According to r2SCAN meta-GGA, Al<sub>3</sub>Co<sub>14</sub>Pr<sub>2</sub> [R-3m, no. 166] has a Fermi-level density of states of 0.98 per eV per atom. At the r²SCAN+U level, Ruddlesden-Popper Fe<sub>2</sub>La<sub>2</sub>BaO<sub>7</sub> shows a m<sub>e</sub>* in the ab plane of 18 mₑ and a conduction-band effective mass along c of 17 mₑ. At the r2SCAN meta-GGA level, Heusler VCo<sub>2</sub>Si shows a real permittivity ε′ at 633 nm of 21 and an optical dielectric constant (imaginary part, 633 nm) of 8.6. According to r²SCAN+rVV10, Fr2SnAs2S6 [P-3m1] has a hole effective mass in the ab plane of 0.62 mₑ and a m<sub>h</sub>* along c of 28 mₑ. According to r2SCAN meta-GGA, LiAlSi2O6·H2O [P1] has an average volume of lithium atoms by Bader partitioning of 3.1 Å^3, an average volume of aluminum atoms by Bader partitioning of 3.5 Å^3, an average volume of hydrogen atoms by Bader partitioning of 2.4 Å^3, an average volume of silicon atoms by Bader partitioning of 2.7 Å^3 and an average volume of oxygen atoms by Bader partitioning of 18.5 Å^3. At the r²SCAN shifted to the HSE06 gap level, NpCa<sub>2</sub>O<sub>4</sub> [Pbam, no. 55] shows a refractive index for 589 nm light polarised parallel to the a-axis of 1.92, a refractive index at 589 nm for light polarized along b of 1.94 and a refractive index for 589 nm light polarised parallel to the c-axis of 1.97. According to r2SCAN meta-GGA, MoZrB<sub>3</sub> [Cmcm, no. 63] (remark: metallic, and in good metals electrons carry most of the heat) has a bulk-to-shear modulus ratio of 1.26, a longitudinal speed of sound of 8.92 km/s, a v<sub>t</sub> of 5.54 km/s, an average sound speed v<sub>avg</sub> of 6.11 km/s, a Debye temperature (Θ<sub>D</sub>) of 837 K and a minimum phonon thermal conductivity of 2.4 W/(m K). According to r2SCAN meta-GGA, Ti<sub>5</sub>C<sub>4</sub>N [Immm, no. 71] has an average volume of titanium atoms by Bader partitioning of 7.7 Å^3, an average volume of carbon atoms by Bader partitioning of 12.4 Å^3 and an average volume of nitrogen atoms by Bader partitioning of 11.6 Å^3. At the r2SCAN meta-GGA level, Sr2AuGaN [P21/m] shows an electric field gradient (EFG) V<sub>zz</sub> at gallium nuclei of -18.7 ×10²¹ V/m², a Ga quadrupolar asymmetry parameter η<sub>Q</sub> of 0.41, a magnitude of the Ga quadrupole coupling constant of 77.4 MHz, a highest zero-field quadrupole resonance frequency of the Ga nuclei of 39.8 MHz, an electric field gradient (EFG) V<sub>zz</sub> at nitrogen nuclei of 0.78 ×10²¹ V/m² and a N quadrupolar asymmetry parameter η<sub>Q</sub> of 0.49. At the r2SCAN meta-GGA level, Co<sub>8</sub>Zr<sub>3</sub>Sc [R3m, no. 160] shows a mean atomic volume of 13.8 A^3/atom. According to HSE06 hybrid DFT, Sr<sub>3</sub>GeBr<sub>2</sub> [Immm, no. 71] has a calculated bandgap energy of 0.46 eV. At the r2SCAN meta-GGA level, Hf2NbRu5B2 [P4/mbm] shows a CIE L* of 79, a redness (a*) of 0.00, a b* coordinate in CIELAB colour space of 0.00 and a chroma C* of 0.00.